Simulation summary

When the hydrogen-nitrogen pair (H_i–N_O) in β-Ga2O3 (charge +1, spin 1/2, on the O site with 3 Ga at a mean 1.87 Å, about C1 symmetry, nucleus: Ga with 5 O at 1.95 to 2.11 Å and 1 N at 1.96 Å, 1.96 Å from the atom with the most spin) is calculated with HSE06 (remark: this charge is never the stable one; the isotropic part lacks core polarization), the principal value of A(⁶⁹Ga) closest to zero is -102 MHz, the intermediate-magnitude principal value of the ⁶⁹Ga hyperfine tensor is -107 MHz and the largest-magnitude principal value of the ⁶⁹Ga hyperfine tensor is -109 MHz.